V$_3$Fe$_4$Ga (Pmmm) was studied in MACE-MPA-0 (machine-learned potential), where its bulk elastic modulus equals 164 GPa.
Zr$_2$Cr$_2$AlC$_3$ (P6$_3$/mmc) was studied in MACE-MPA-0 (machine-learned potential), where its bulk elastic modulus equals 177 GPa.
Within GGA-PBEsol, InSe$_2$ (P$\bar{3}$m1) is found to have a bulk elastic modulus of 63 GPa.
Within r²SCAN, Sc$_3$As$_2$Te (P$\bar{3}$m1) is found to have a bulk elastic modulus of 82 GPa.